Calculated properties

Task: estimate the DFT-r2SCAN result for Ir2Ni in P-3m1.
Answer: ρ 18.57 g/cm³, mean nearest-neighbour distance 2.570 Å, cell parameter a 2.686 Å, c-axis length 6.341 Å and mean Ir-site bond distance (CN = 12) 2.667 Å

Task: estimate the DFT-PBE result for H<sub>4</sub>MgO<sub>2</sub>BrCl in Cm.
Answer: ρ 2.193 g/cm³, mean nearest-neighbour distance 1.398 Å, cell parameter a 8.322 Å, b-axis lattice constant 8.663 Å, c-axis length 3.837 Å and lattice parameter β (conventional cell) 105.9 degrees

Task: estimate the PBE+D3(BJ) result for TaMoAs2Cl2 in P-6m2.
Answer: ρ 7.459 g/cm³, mean nearest-neighbour distance 2.564 Å, cell parameter a 3.085 Å, c-axis length 13.44 Å and mean As-site bond distance (CN = 3) 2.596 Å

Task: estimate the DFT-PBEsol result for the yttrium indium aluminum antimonide YInAlSb<sub>3</sub> in I4mm.
Answer: ρ 6.202 g/cm³, mean nearest-neighbour distance 2.873 Å, cell parameter a 4.172 Å, c-axis length 18.33 Å and first-shell ⟨d⟩ at the Sb site 2.996 Å

Task: estimate the DFT-PBEsol result for Ti<sub>2</sub>Si<sub>3</sub>C<sub>3</sub>Sn<sub>2</sub> in R3m.
Answer: ρ 4.923 g/cm³, mean nearest-neighbour distance 2.139 Å, cell parameter a 3.152 Å, c-axis length 53.31 Å and first-shell ⟨d⟩ at the Ti site 2.624 Å

Q: What does DFT-PBEsol give for TlGaBi<sub>2</sub> intermetallic in P-4m2?
A: The ρ is 10.35 g/cm³, the mean nearest-neighbour distance is 3.231 Å, the cell parameter a is 4.784 Å, the c-axis length is 4.850 Å and the mean Tl-site bond distance (CN = 12) is 3.401 Å.

Q: What does DFT-PBEsol give for TaCoNiSi2 in I-4m2?
A: The ρ is 9.434 g/cm³, the mean nearest-neighbour distance is 2.327 Å, the cell parameter a is 3.552 Å, the c-axis length is 9.896 Å and the mean Ta-site bond distance (CN = 16) is 2.903 Å.

Experimentally, ZnSe (F-43m) has a density of 5.3 g/cm³ (cubic) and a = 5.667 Å (cubic).
Task: estimate the DFT-PBE result for sphalerite zinc selenide.
Answer: ρ 5.089 g/cm³, mean nearest-neighbour distance 2.482 Å, cell parameter a 5.733 Å and mean Se-site bond distance (CN = 4) 2.482 Å

Task: estimate the DFT-PBE result for the scandium gallium nitride ScGaN<sub>2</sub> in C2/m.
Answer: ρ 5.544 g/cm³, mean nearest-neighbour distance 2.160 Å, cell parameter a 13.79 Å, b-axis lattice constant 3.119 Å, c-axis length 6.124 Å and lattice parameter β (conventional cell) 103.2 degrees

Q: What does DFT-PBEsol give for CuSn<sub>2</sub> intermetallic in I4/mmm?
A: The ρ is 7.978 g/cm³, the mean nearest-neighbour distance is 2.837 Å, the cell parameter a is 3.156 Å, the c-axis length is 12.57 Å and the mean Cu-site bond distance (CN = 12) is 2.944 Å.

Task: estimate the DFT-PBE result for the cobalt nickel silicide CoNiSi<sub>4</sub> in Fd-3m.
Answer: ρ 4.894 g/cm³, mean nearest-neighbour distance 2.315 Å and cell parameter a 10.77 Å

Task: estimate the DFT-PBE result for CaZn3O4 in Amm2.
Answer: ρ 4.562 g/cm³, mean nearest-neighbour distance 2.024 Å, cell parameter a 3.397 Å, b-axis lattice constant 6.822 Å, c-axis length 9.431 Å and mean Ca-site bond distance (CN = 4) 2.186 Å

Task: estimate the DFT-PBE result for YTaTe4 in P-6m2 (at 1.5 GPa).
Answer: ρ 7.227 g/cm³, mean nearest-neighbour distance 2.938 Å and mean Ta-site bond distance (CN = 6) 2.824 Å

Q: What does DFT-PBE give for Ag4BeO6 in R-3m?
A: The ρ is 5.485 g/cm³, the mean nearest-neighbour distance is 1.977 Å, the cell parameter a is 6.743 Å and the first-shell ⟨d⟩ at the Ag site is 2.196 Å.

Experiment gives unstrained MgSe (halite type, Fm-3m) a density of 4.27 g/cm³.
Task: estimate the DFT-PBE result for rock-salt MgSe in Fm-3m (+1.5% uniaxial strain along [110]).
Answer: ρ 4.070 g/cm³, mean nearest-neighbour distance 2.744 Å, shortest bond length from Se to its first coordination sphere 2.744 Å, longest center-to-vertex distance in the Se coordination polyhedron 2.771 Å and average lateral strain -0.325 %

Q: What does DFT-r2SCAN give for AgBi<sub>3</sub> intermetallic in Cmmm?
A: The ρ is 10.67 g/cm³, the mean nearest-neighbour distance is 3.312 Å, the cell parameter a is 6.624 Å, the b-axis lattice constant is 8.480 Å, the c-axis length is 4.073 Å and the mean Bi-site bond distance (CN = 12) is 3.480 Å.

As measured, CuAlSiSe4 (tetragonal) has a density of 4.23 g/cm³.
Q: What does DFT-PBE give for CuAlSiSe<sub>4</sub> in Aem2?
A: The ρ is 4.369 g/cm³, the mean nearest-neighbour distance is 2.335 Å, the cell parameter a is 7.781 Å, the b-axis lattice constant is 7.839 Å and the c-axis length is 10.83 Å.

Q: What does DFT-PBEsol give for FeCo<sub>2</sub>Ni<sub>4</sub>Au intermetallic in Pmm2?
A: The ρ is 11.09 g/cm³, the mean nearest-neighbour distance is 2.465 Å, the cell parameter a is 3.580 Å, the b-axis lattice constant is 3.601 Å, the c-axis length is 7.030 Å and the mean Au-site bond distance (CN = 12) is 2.566 Å.

In the lab, NiS (γ (millerite), R3m) shows a density of 5.348 g/cm³ (298 K, precipitated from weakly acid solution, X-ray lattice constants).
Task: estimate the DFT-PBEsol result for nickel(II) sulfide in Fm-3m.
Answer: ρ 5.980 g/cm³, mean nearest-neighbour distance 2.327 Å, cell parameter a 4.654 Å and mean Ni-site bond distance (CN = 6) 2.327 Å

Task: estimate the DFT-PBEsol result for the sodium chromium manganese oxide NaCrMn<sub>3</sub>O<sub>8</sub> in P-1.
Answer: ρ 3.845 g/cm³, mean nearest-neighbour distance 1.945 Å, cell parameter a 5.627 Å, b-axis lattice constant 5.637 Å, c-axis length 6.586 Å and mean Na-site bond distance (CN = 6) 2.485 Å

Task: estimate the DFT-PBE result for the cadmium copper phosphide Cd<sub>3</sub>Cu<sub>3</sub>P<sub>4</sub> in P-42m.
Answer: ρ 5.461 g/cm³, mean nearest-neighbour distance 2.464 Å, cell parameter a 5.856 Å, c-axis length 5.780 Å and mean Cu-site bond distance (CN = 4) 2.362 Å

Q: What does rev-vdW-DF2 give for LiSn2B4 in Amm2?
A: The ρ is 4.205 g/cm³, the mean nearest-neighbour distance is 1.930 Å, the cell parameter a is 3.062 Å, the b-axis lattice constant is 6.269 Å, the c-axis length is 11.84 Å and the mean B-site bond distance (CN = 2) is 1.570 Å.

Q: What does PBE+D3(BJ) give for SnSTe in P-6m2?
A: The ρ is 6.113 g/cm³, the mean nearest-neighbour distance is 2.863 Å, the cell parameter a is 3.615 Å, the c-axis length is 13.37 Å and the mean Sn-site bond distance (CN = 6) is 2.863 Å.

Task: estimate the r2SCAN+rVV10 result for the cadmium lead oxide CdPbO<sub>2</sub> in P4/nmm.
Answer: ρ 8.727 g/cm³, mean nearest-neighbour distance 2.258 Å, cell parameter a 4.113 Å and mean Pb-site bond distance (CN = 4) 2.359 Å

In experiments on Bi (rhombohedral, R-3m), the density is 9.8 g/cm³ (298 K).
Task: estimate the DFT-PBEsol result for bismuth in Fm-3m.
Answer: ρ 11.48 g/cm³, mean nearest-neighbour distance 3.496 Å, cell parameter a 4.945 Å and mean Bi-site bond distance (CN = 12) 3.496 Å

Task: estimate the DFT (LDA) result for the lead bismuth zirconium oxide PbBi<sub>2</sub>ZrO<sub>6</sub> in R3 (R3-ordered, unlike-pair fraction 80%).
Answer: ρ 8.952 g/cm³, mean nearest-neighbour distance 2.170 Å, cell parameter a 5.847 Å and c-axis length 30.54 Å

Task: estimate the PBE+D3(BJ) result for VSSe in P3m1.
Answer: ρ 5.044 g/cm³, mean nearest-neighbour distance 2.383 Å, cell parameter a 3.220 Å, c-axis length 11.88 Å and mean V-site bond distance (CN = 6) 2.408 Å

Task: estimate the DFT-PBEsol result for InGa<sub>3</sub>B<sub>2</sub>As<sub>6</sub> in P3m1.
Answer: ρ 5.400 g/cm³, mean nearest-neighbour distance 2.283 Å, cell parameter a 3.822 Å, c-axis length 19.32 Å and first-shell ⟨d⟩ at the As site 2.344 Å

Task: estimate the DFT-PBEsol result for LiBiO3 in P21/c.
Answer: ρ 6.436 g/cm³, mean nearest-neighbour distance 2.015 Å, cell parameter a 6.432 Å, b-axis lattice constant 8.538 Å, c-axis length 9.920 Å and lattice parameter β (conventional cell) 90.08 degrees

Task: estimate the DFT (LDA) result for Li<sub>2</sub>TaSbO<sub>6</sub> in R3.
Answer: ρ 6.747 g/cm³, mean nearest-neighbour distance 1.949 Å, cell parameter a 5.084 Å, c-axis length 13.61 Å and mean Sb-site bond distance (CN = 6) 1.978 Å

Task: estimate the DFT-PBEsol result for manganese diselenide in Pa-3 (+2% (001) biaxial strain) (remark: not the ground state).
Answer: ρ 7.029 g/cm³, mean nearest-neighbour distance 2.404 Å, shortest bond length from Se to its first coordination sphere 2.404 Å, longest center-to-vertex distance in the Se coordination polyhedron 2.594 Å and strain perpendicular to the (001) plane -0.627 %

Q: What does rVV10 give for TaMoS<sub>2</sub>Te<sub>2</sub> in P3m1?
A: The ρ is 7.139 g/cm³, the mean nearest-neighbour distance is 2.591 Å, the cell parameter a is 3.484 Å, the c-axis length is 13.20 Å and the mean Ta-site bond distance (CN = 6) is 2.661 Å.